At the DFT (LDA) level, the tetragonal (P42/nmc) phase of ZrO₂ doped with Ga on 6.25% of cation sites, with 1.56% of the O sites vacant for charge compensation (lattice-matched to the polar phase's (111) plane under -3% biaxial strain, own minimum-energy orientation, cation disorder from a single Zr₃₀Ga₂O₆₃ SQS) (remark: the same calculation in r2SCAN+rVV10 missed its lab check) shows an energy relative to the antipolar Pbca film of -71.5 meV per formula unit.